Simulation summary

[PET-OMAD-S (machine-learned potential)] W2Ti2Si3Ge (Pmm2): volume = 14.6 Å³ per atom
[DFT-PBE] hafnium orthosilicate (HfSiO4) (F-43m), under biaxial strain of -1.6% in the (001) plane: density = 3.234 g/cm³, mean distance to the nearest neighbour = 1.680 Å, shortest distance from Hf to its first shell of neighbours = 1.932 Å, longest distance from Hf to its first shell of neighbours = 1.932 Å, strain normal to the (001) plane = 2.433 % [expt.: unstrained HfSiO4 (hafnon, zircon type, I41/amd): density 7 g/cm³]
[PET-MAD-S 1.6 (machine-learned potential)] Sn7Si (Cm), under biaxial strain of -0.75% in the (001) plane: volume = 33.1 Å³ per atom
[rev-vdW-DF2] Sc3GaGe (Pm-3m): shear modulus (Hill average) = 35.58 GPa, Young's modulus (Hill average) = 88.62 GPa, elastic constant C11 = 168.1 GPa, elastic constant C12 = 2.97 GPa, elastic constant C44 = 18.62 GPa, Poisson's ratio (Hill average) = 0.245